DFT results

Within vdW-DF2, SrZnPd₄ [Cmmm, #65] (remark: doubtful: the cell and its end members may not have kept one structure) is found to have an energy of mixing from SrZn5 and SrPd5 in the P6/mmm structure of -205.0 meV/atom.